Simulation summary

| Compound | System | Theory | Remark | Initial-state Zn 1s core-level binding energy shift relative to the Zn average in the defect-free film [eV] | Initial-state chemical shift of the Zn 1s XPS binding energy from the same atom's defect-free value [eV] |
|---|---|---|---|---|---|
| amorphous ternary oxide containing indium and zinc in a mole ratio of 1 to 3 | Zn atom (bonded to 4 O; 3.53 Å from the defect) at an O vacancy (charge +2; the missing O was bonded to 1 In and 3 Zn; nearest metals Zn at 2.1 Å, Zn at 2.1 Å, In at 2.5 Å, Zn at 2.8 Å and In at 3.3 Å) | r2SCAN | not checked against measurements; a learned potential made the glass; without the cell's charged background, about 0.2 eV higher per unit of positive charge; with the core hole its sign may differ | -0.43 | -0.06 |
| amorphous ternary oxide containing gallium and zinc in a mole ratio of 1 to 5 | Zn atom (bonded to 4 O; 3.93 Å from the defect) at an O vacancy holding two H (charge 0; as two H on metals; the missing O was bonded to 4 Zn; nearest metals Zn at 1.6 Å, Zn at 2.1 Å, Zn at 2.1 Å, Zn at 2.7 Å and Zn at 3.5 Å) | r2SCAN | not checked against measurements; a learned potential made the glass; includes a lasting rearrangement of the glass; with the core hole its sign may differ | 0.12 | 0.24 |